At the DFT (LDA) level, a (100) thin film of Pt₂Pd₃ (~8 Å thick ({211} of the parent cubic lattice)) shows a density of states within about 0.2 eV of the Fermi level of 2.073 states/eV per atom.
According to DFT (LDA), the (11-20) WC-type MoN surface (7.1 Å slab) has a density of states within about 0.2 eV of the Fermi level of 0.690 states/eV per atom.
At the DFT (PBEsol) level, a (11-20) thin film of VTaC₂ (~9 Å thick ({110} of the parent cubic lattice), outermost V replaced by Mo) shows a density of states within about 0.2 eV of the Fermi level of 0.469 states/eV per atom.
According to PBE+D3(BJ), an atomically thin sheet of trigonal NaTiWO₄ (space group P3m1) (1 monolayer) has a density of states within about 0.2 eV of the Fermi level of 0.457 states/eV per atom, a spin polarisation near the Fermi level of 41.13 % and a largest spin moment on one atom of 0.358 μB.
According to DFT (PBE), a (001) thin film of Li₂AgSn₂ (~10 Å thick, indexed on the ordered crystal's axes, outermost Li replaced by Na) (remark: doubtful) has a density of states within about 0.2 eV of the Fermi level of 0.508 states/eV per atom.
According to DFT (PBEsol), a (100) thin film of MoSi₂ (t ≈ 8 Å, outermost Mo atoms replaced with W) has a density of states within about 0.2 eV of the Fermi level of 0.574 states/eV per atom.
At the DFT (PBE) level, the (010) surface of GaAlSb2 (space group Cm) (8.4 Å film) shows a density of states within about 0.2 eV of the Fermi level of 0.352 states/eV per atom.
According to DFT (r2SCAN), the (010) surface of PtAuSn8 (space group C222) (17.6 Å film) (remark: doubtful) has a density of states within about 0.2 eV of the Fermi level of 0.435 states/eV per atom.
According to WC, the (11-20) hexagonal Fe₂SeTe surface (space group P-6m2) (8.0 Å slab) has a density of states within about 0.2 eV of the Fermi level of 1.304 states/eV per atom, a spin polarisation near the Fermi level of -47.37 % and a largest spin moment on one atom of 3.223 μB.
At the RPBE level, a (100) thin film of Ti₂Mo₃ (~13 Å thick ({211} of the parent cubic lattice), outermost Ti replaced by Nb) (remark: doubtful) shows a density of states within about 0.2 eV of the Fermi level of 0.815 states/eV per atom.
At the DFT (PBEsol) level, trigonal NiCuAl₃ (space group P3m1) shows a density of states within about 0.2 eV of the Fermi level of 0.198 states/eV per atom, a shear modulus (Hill average) of 87.40 GPa, a Young's modulus (Hill average) of 214.0 GPa, an elastic constant C11 of 237.2 GPa, an elastic constant C12 of 81.04 GPa and an elastic constant C13 of 59.01 GPa.
According to DFT (PBEsol), L11 NiCu (space group R-3m) (remark: doubtful) has a density of states within about 0.2 eV of the Fermi level of 0.922 states/eV per atom.
At the DFT (PBEsol) level, the (100) FeB-type HfSi surface (space group Pnma) (6.8 Å slab) shows a density of states within about 0.2 eV of the Fermi level of 0.469 states/eV per atom.
At the SCAN level, the (110) tetragonal HfZrC₂ surface (space group P4/mmm) (9.4 Å slab) shows a density of states within about 0.2 eV of the Fermi level of 0.133 states/eV per atom.
At the DFT (PBEsol) level, the (11-20) trigonal TaWN₂ surface (space group P3m1) (7.6 Å slab) shows a density of states within about 0.2 eV of the Fermi level of 0.444 states/eV per atom.
At the DFT (PBEsol) level, the (001) surface of C49 TiSi2 (space group Cmcm) (8.9 Å film) shows a density of states within about 0.2 eV of the Fermi level of 0.360 states/eV per atom.
At the DFT (r2SCAN) level, the (11-20) delta-WN surface (8.5 Å slab) shows a density of states within about 0.2 eV of the Fermi level of 0.460 states/eV per atom.
At the DFT (PBE) level, the (100) surface of MoGeSi (space group I4mm) (6.5 Å film) shows a density of states within about 0.2 eV of the Fermi level of 0.757 states/eV per atom.
At the DFT (LDA) level, a (100) thin film of NiGe (t ≈ 8 Å, outermost Ge atoms replaced with Si) shows a density of states within about 0.2 eV of the Fermi level of 0.524 states/eV per atom.
At the AM05 level, the (010) surface of HfTiGe2 (space group Amm2) (3.8 Å film) shows a density of states within about 0.2 eV of the Fermi level of 1.083 states/eV per atom.
According to DFT (PBEsol), a (0001) thin film of VSi₂ (thickness ≈ 8 Å) has a density of states within about 0.2 eV of the Fermi level of 0.670 states/eV per atom, a spin polarisation near the Fermi level of -6.75 % and a largest spin moment on one atom of 0.937 μB.
According to DFT (r2SCAN), the (010) orthorhombic CoNiSi₂ surface (space group Pmc2₁) (11.6 Å slab) has a density of states within about 0.2 eV of the Fermi level of 0.457 states/eV per atom.
At the DFT (r2SCAN) level, the (100) surface of MgPb (space group Pmma) (10.7 Å film) (remark: doubtful) shows a density of states within about 0.2 eV of the Fermi level of 0.417 states/eV per atom.
According to DFT (r2SCAN), the (100) surface of LaCu2Ge2 (space group I4/mmm) (6.4 Å film) has a density of states within about 0.2 eV of the Fermi level of 0.518 states/eV per atom.